{"compound": "wurtzite AlN", "space_group": "P63mc", "system": "B on Al's site next to Zr on Al's site, charge -1, spin 1, about Cs symmetry, nucleus: Al with 4 N at 1.87 to 1.90 Å, 5.39 Å from the atom with the most spin, mean of 2 alike", "method": "HSE06", "remark": "sensitive to the k-mesh", "quadrupole coupling eQVzz/h of ²⁷Al [MHz]": 2.09, "field-gradient asymmetry η": 0.89, "net spin on the atom (in its Voronoi cell) [electrons]": 0.009, "net s spin on the atom (in its PAW sphere) [electrons]": 0.002, "net p spin on the atom (in its PAW sphere) [electrons]": 0.003, "net d spin on the atom (in its PAW sphere) [electrons]": 0.001}
{"compound": "alpha-Al2O3", "system": "Al vacancy paired with Y incorporated on the Al sublattice, charge 0, spin 1/2, about C1 symmetry, nucleus: Al with 6 O at 1.82 to 2.00 Å, 1.87 Å from the atom with the most spin", "method": "HSE06", "remark": "a lower, rearranged state exists", "quadrupole coupling eQVzz/h of ²⁷Al [MHz]": -2.60, "field-gradient asymmetry η": 0.32, "net spin on the atom (in its Voronoi cell) [electrons]": -0.007, "net s spin on the atom (in its PAW sphere) [electrons]": -0.003, "net p spin on the atom (in its PAW sphere) [electrons]": -0.005, "net d spin on the atom (in its PAW sphere) [electrons]": -0.001}